Computed values

formula	symmetry	system	functional	hole effective mass (harmonic mean over directions) [m_0]	lab value
zinc-blende ZnSe	F-43m	at 0.5 GPa	DFT-PBEsol	0.222	ZnSe (zincblende, F-43m) at ambient pressure: hole mass 0.6 m_e (300 K)